Simulation summary

amorphous 1:1:2 indium-gallium-zinc oxide, In atom (with a share of the trapped electrons; neighbours O at 2.18, 2.19, 2.31 and 2.32 Å; nearest metal In at 2.89 Å; 3.76 Å from the defect) at interstitial H (charge -1; as a hydroxyl; nearest metals Ga at 2.3 Å, Zn at 2.4 Å, Zn at 2.5 Å, Zn at 2.5 Å and In at 3.1 Å) by r²SCAN (remark: not checked against measurements; a learned potential made the glass; it may ionize in a larger cell; metals trap two of the electrons, and in HSE06 such forms are almost never as stable as charge +1; without the cell's charged background, about 0.2 eV higher per unit of positive charge; with the core hole its sign may differ) => initial-state ΔBE(In 1s) vs. the In mean in the defect-free film 0.04 eV, In 1s binding energy shift in the initial-state approximation, relative to the same atom without the defect 0.12 eV
a-InGaZnO4 obtained at a quenching rate of 270 K ps⁻¹, In atom (bonded to 6 O; 3.46 Å from the defect) at interstitial H (charge -1; as H on metal; nearest metals Zn at 1.7 Å, Zn at 1.7 Å, Zn at 2.4 Å, Zn at 2.5 Å and Zn at 3.0 Å) by r²SCAN (remark: not checked against measurements; a learned potential made the glass; usually not the lowest form at this charge; without the cell's charged background, about 0.2 eV higher per unit of positive charge; with the core hole its sign may differ) => initial-state ΔBE(In 1s) vs. the In mean in the defect-free film -0.63 eV, In 1s binding energy shift in the initial-state approximation, relative to the same atom without the defect -0.65 eV
amorphous In-Ga-Zn oxide (In:Ga:Zn = 2:2:1), In atom (neighbours O at 2.02, 2.09, 2.21, 2.30, 2.32 and 2.34 Å; nearest metal Ga at 3.04 Å; 2.71 Å from the defect) at interstitial H (charge +1; as a hydroxyl; nearest metals In at 2.3 Å, In at 2.6 Å, In at 2.7 Å, In at 2.7 Å and Ga at 3.0 Å) by r²SCAN (remark: not checked against measurements; a learned potential made the glass; includes a lasting rearrangement of the glass; without the cell's charged background, about 0.2 eV higher per unit of positive charge; with the core hole its sign may differ) => initial-state ΔBE(In 1s) vs. the In mean in the defect-free film 0.09 eV, In 1s binding energy shift in the initial-state approximation, relative to the same atom without the defect 0.35 eV
amorphous indium zinc oxide with an atomic In:Zn ratio of 2:1, In atom (bonded to 6 O; 3.34 Å from the defect) at an O vacancy (charge 0; the missing O was bonded to 3 In and 1 Zn; nearest metals In at 1.7 Å, Zn at 1.8 Å, In at 2.2 Å, In at 3.0 Å and In at 3.3 Å) by r²SCAN (remark: not checked against measurements; a learned potential made the glass; it may ionize in a larger cell; with the core hole its sign may differ) => initial-state ΔBE(In 1s) vs. the In mean in the defect-free film 0.02 eV, In 1s binding energy shift in the initial-state approximation, relative to the same atom without the defect -0.02 eV
amorphous 3:1:2 indium-gallium-zinc oxide, In atom (bonded to 6 O; 3.56 Å from the defect) at an O vacancy (charge 0; the missing O was bonded to 3 In and 1 Zn; nearest metals Zn at 1.5 Å, In at 2.0 Å, In at 2.4 Å, In at 2.7 Å and In at 3.4 Å) by r²SCAN (remark: not checked against measurements; a learned potential made the glass; includes a lasting rearrangement of the glass; with the core hole its sign may differ) => initial-state ΔBE(In 1s) vs. the In mean in the defect-free film 0.05 eV, In 1s binding energy shift in the initial-state approximation, relative to the same atom without the defect -0.11 eV
amorphous 3:2:1 indium-gallium-zinc oxide, In atom (bonded to 4 O; to 5 O without the defect; 2.56 Å from the defect) at an O vacancy holding one H (charge +1; as H on metal; the missing O was bonded to 3 In and 1 Ga; nearest metals Ga at 2.1 Å, In at 2.2 Å, In at 2.3 Å, In at 2.6 Å and Zn at 3.6 Å) by r²SCAN (remark: not checked against measurements; a learned potential made the glass; without the cell's charged background, about 0.2 eV higher per unit of positive charge; with the core hole its sign may differ) => initial-state ΔBE(In 1s) vs. the In mean in the defect-free film 0.40 eV, In 1s binding energy shift in the initial-state approximation, relative to the same atom without the defect 0.20 eV
amorphous 4:1:1 indium-gallium-zinc oxide, In atom (bonded to 5 O; 3.80 Å from the defect) at an O vacancy (charge +2; the missing O was bonded to 3 In and 1 Ga; nearest metals In at 2.2 Å, In at 2.3 Å, In at 2.4 Å, Ga at 2.4 Å and In at 3.1 Å) by r²SCAN (remark: not checked against measurements; a learned potential made the glass; without the cell's charged background, about 0.2 eV higher per unit of positive charge; with the core hole its sign may differ) => initial-state ΔBE(In 1s) vs. the In mean in the defect-free film 0.18 eV, In 1s binding energy shift in the initial-state approximation, relative to the same atom without the defect 0.23 eV
amorphous indium gallium oxide with an atomic In:Ga ratio of 2:1, In atom (bonded to 5 O; 3.91 Å from the defect) at an O vacancy holding one H (charge +1; as H on metal; the missing O was bonded to 1 In and 2 Ga; nearest metals Ga at 2.1 Å, Ga at 2.5 Å, In at 3.1 Å, Ga at 3.2 Å and Ga at 3.6 Å) by r²SCAN (remark: not checked against measurements; a learned potential made the glass; without the cell's charged background, about 0.2 eV higher per unit of positive charge; with the core hole its sign may differ) => initial-state ΔBE(In 1s) vs. the In mean in the defect-free film 0.12 eV, In 1s binding energy shift in the initial-state approximation, relative to the same atom without the defect 0.01 eV
amorphous In-Zn oxide (In:Zn = 1:1), In atom (bonded to 5 O; 3.97 Å from the defect) at an O vacancy holding two H (charge +2; as one H on metal and a hydroxyl; the missing O was bonded to 4 In; nearest metals In at 1.9 Å, In at 2.2 Å, In at 2.3 Å, In at 2.3 Å and Zn at 3.5 Å) by r²SCAN (remark: not checked against measurements; a learned potential made the glass; without the cell's charged background, about 0.2 eV higher per unit of positive charge; with the core hole its sign may differ) => initial-state ΔBE(In 1s) vs. the In mean in the defect-free film -0.04 eV, In 1s binding energy shift in the initial-state approximation, relative to the same atom without the defect -0.11 eV
amorphous In-Ga-Zn oxide (In:Ga:Zn = 3:1:1), In atom (bonded to 5 O; 3.15 Å from the defect) at an O vacancy holding two H (charge 0; as two H on metals; the missing O was bonded to 3 In and 1 Ga; nearest metals Ga at 1.8 Å, In at 2.3 Å, In at 2.7 Å, In at 2.7 Å and In at 3.4 Å) by r²SCAN (remark: not checked against measurements; a learned potential made the glass; with the core hole its sign may differ) => initial-state ΔBE(In 1s) vs. the In mean in the defect-free film -0.19 eV, In 1s binding energy shift in the initial-state approximation, relative to the same atom without the defect -0.34 eV
amorphous In-Ga-Zn oxide (In:Ga:Zn = 10:1:1), In atom (bonded to 4 O; to 5 O without the defect; 3.33 Å from the defect) at interstitial H (charge -1; as a hydroxyl; nearest metals In at 2.6 Å, Ga at 2.7 Å, In at 2.7 Å, In at 3.1 Å and Zn at 3.2 Å) by r²SCAN (remark: not checked against measurements; a learned potential made the glass; metals trap two of the electrons, and in HSE06 such forms are almost never as stable as charge +1; includes a lasting rearrangement of the glass; without the cell's charged background, about 0.2 eV higher per unit of positive charge; with the core hole its sign may differ) => initial-state ΔBE(In 1s) vs. the In mean in the defect-free film 0.26 eV, In 1s binding energy shift in the initial-state approximation, relative to the same atom without the defect 0.48 eV
amorphous indium zinc oxide with an atomic In:Zn ratio of 5:1, In atom (bonded to 6 O; 3.54 Å from the defect) at an O vacancy (charge +2; the missing O was bonded to 4 In; nearest metals In at 2.1 Å, In at 2.2 Å, In at 2.3 Å, In at 2.3 Å and In at 3.4 Å) by r²SCAN (remark: not checked against measurements; a learned potential made the glass; includes a lasting rearrangement of the glass; without the cell's charged background, about 0.2 eV higher per unit of positive charge; with the core hole its sign may differ) => initial-state ΔBE(In 1s) vs. the In mean in the defect-free film 0.19 eV, In 1s binding energy shift in the initial-state approximation, relative to the same atom without the defect -0.16 eV
amorphous 1:1:4 indium-gallium-zinc oxide, In atom (bonded to 5 O; 3.14 Å from the defect) at an O vacancy holding one H (charge +1; as H on metal; the missing O was bonded to 1 In, 1 Ga and 1 Zn; nearest metals In at 1.8 Å, Zn at 2.5 Å, Ga at 2.6 Å, In at 3.2 Å and Zn at 3.4 Å) by r²SCAN (remark: not checked against measurements; a learned potential made the glass; without the cell's charged background, about 0.2 eV higher per unit of positive charge; with the core hole its sign may differ) => initial-state ΔBE(In 1s) vs. the In mean in the defect-free film 0.48 eV, In 1s binding energy shift in the initial-state approximation, relative to the same atom without the defect 0.12 eV
amorphous indium gallium oxide with an atomic In:Ga ratio of 3:1, In atom (bonded to 6 O; 3.54 Å from the defect) at an O vacancy (charge 0; the missing O was bonded to 1 In and 2 Ga; nearest metals Ga at 2.0 Å, In at 2.0 Å, Ga at 2.7 Å, Ga at 3.2 Å and In at 3.5 Å) by r²SCAN (remark: not checked against measurements; a learned potential made the glass; with the core hole its sign may differ) => initial-state ΔBE(In 1s) vs. the In mean in the defect-free film 0.44 eV, In 1s binding energy shift in the initial-state approximation, relative to the same atom without the defect -0.12 eV
In2O3 with an amorphous structure, In atom (bonded to 5 O; 2.47 Å from the defect) at an O vacancy holding one H (charge +1; as H on metal; the missing O was bonded to 3 In; nearest metals In at 2.0 Å, In at 2.2 Å, In at 2.5 Å, In at 3.2 Å and In at 3.7 Å) by r²SCAN (remark: not checked against measurements; a learned potential made the glass; without the cell's charged background, about 0.2 eV higher per unit of positive charge; with the core hole its sign may differ) => initial-state ΔBE(In 1s) vs. the In mean in the defect-free film 0.13 eV, In 1s binding energy shift in the initial-state approximation, relative to the same atom without the defect 0.47 eV
amorphous In-Ga-Zn oxide (In:Ga:Zn = 2:1:1), In atom (bonded to 5 O; 2.60 Å from the defect) at interstitial H (charge -1; as H on metal; nearest metals Zn at 1.5 Å, Ga at 2.1 Å, In at 2.6 Å, In at 3.2 Å and Ga at 3.5 Å) by r²SCAN (remark: not checked against measurements; a learned potential made the glass; usually not the lowest form at this charge; without the cell's charged background, about 0.2 eV higher per unit of positive charge; with the core hole its sign may differ) => initial-state ΔBE(In 1s) vs. the In mean in the defect-free film 0.37 eV, In 1s binding energy shift in the initial-state approximation, relative to the same atom without the defect -0.03 eV